Task: estimate the hybrid DFT (HSE06) result for CH<sub>2</sub>O<sub>2</sub>F<sub>2</sub>·HF (P-1).
Answer: calculated minimum vertical gap between the valence and conduction bands 9.82 eV

Task: estimate the Boltzmann equation in r2SCAN result for As37 B39 Ge1 Te1 (P3) (temperature: 300).
Answer: r2SCAN Boltzmann-equation mean phonon linewidth relative to frequency at 300 K 0.03 %